With optB88-vdW//rev-vdW-DF2, we obtain for CHC/Ti5Si3(0001), Si/Ti-terminated surface (surface cell area 1.44 nm²) (remark: not checked against measurements; its magnetic state may differ from rev-vdW-DF2's; the program warned about an electronic state) a mean formation energy per adsorbate at 0.7 per nm², against CH4(g) and H2(g) of 0.92 eV, a mean formation energy per adsorbate at 2.8 per nm², against CH4(g) and H2(g) of 1.48 eV, a mean formation energy per adsorbate at 3.5 per nm², against CH4(g) and H2(g) of 1.82 eV, a mean formation energy per adsorbate at 5.6 per nm², against CH4(g) and H2(g) of 2.38 eV and a mean formation energy per adsorbate at 6.9 per nm², against CH4(g) and H2(g) of 2.70 eV. Calculations on a layer of C adatoms on the Si-terminated C49-TiSi2(021) surface (a < c < b setting) (surface cell area 1.36 nm²) with rev-vdW-DF2 (remark: not checked against measurements; lies above a mixture of thinner and denser layers in rev-vdW-DF2) yield a mean formation energy per adsorbate at 4.4 per nm², against CH4(g) and H2(g) of 1.50 eV.